Simulation summary

* ZnBi₂O₆ [P3̄1m], (112̄0)-oriented surface, 8.2-Å-thick slab: HSE06 VBM depth below vacuum 8.9 eV
* Sc2Zr2O7 [C2/m], (110) surface, 15.8 Å film: PBEsol VBM depth below vacuum 6.9 eV
* RbIn₄I₅ [I4/m], (100)-oriented surface, 10.9-Å-thick slab: HISS VBM depth below vacuum 5.4 eV
* HfSnPtSe₆, 2D slab: PBEsol VBM depth below vacuum 5.7 eV